{"formula": "(V_O + F) near the interface of GaN(0001) with overlying Al2SiO5", "case": "interface 1 between GaN (Ga face, (0001)) and amorphous Al2SiO5, 0.8 Å into the Al2SiO5", "xc": "HISS", "remark": "one site in one model; not checked against measurements", "energy gain on capture of a free F atom (positive if bound) without change of the charge state +1 [eV]": 6.34, "binding energy relative to an isolated F atom with the Fermi level at the conduction band minimum of GaN (positive = bound) [eV]": 5.57}
{"formula": "a Si dangling bond (backed by three O) with added F near the interface of SiO2 on Si(001) under 1.5% biaxial tension", "case": "3.6 Å into the amorphous SiO2 from interface 2", "xc": "HSE06", "remark": "one site in one model; the site was built around H, so may be tight; a lower structure may be missing; not checked against measurements", "energy gain on capture of a free F atom (positive if bound) without change of the charge state 0 [eV]": 6.93, "binding energy relative to an isolated F atom with the Fermi level at the Si valence band maximum (positive = bound) [eV]": 6.93, "Eb vs. free F atom (EF at Si midgap, positive if bound) [eV]": 6.93, "energy gained on binding a free fluorine atom when the Fermi level lies at the conduction band minimum of silicon [eV]": 6.93}